Computed values

compound & system & theory & remark & bulk stress σ$_{xx}$ at the same strain (x along the 7.25 Å in-plane cell edge, tension positive) [GPa] & tension-positive in-plane stress of the strain-matched bulk at right angles to the 7.25 Å cell edge [GPa] & unsigned in-plane shear stress of the strain-matched bulk in the direction of the 7.25 Å cell edge [GPa] & surface stress f along the 7.25 Å cell axis (f > 0 for tension) [N/m] & surface stress perpendicular to the 7.25 Å cell edge (tensile positive) [N/m] & magnitude of the surface stress f$_{xy}$ (x along the 7.25 Å cell edge) [N/m] \\
\hline
isolated slab with 5 metal-atom layers built from bulk ferroelectric Pca21 Hf$_{0.5}$Zr$_{0.5}$O$_{2}$ in the (111) orientation & polar axis c, Hf and Zr in alternate planes, at +1.5% biaxial strain, with 1 × (OH⁻ added on the positive face and H⁺ added on the negative face) per 47 Å² cell & r2SCAN+rVV10 & not checked against measurements & 5.01 & 5.42 & 0.53 & 5.30 & 2.79 & 0.02 \\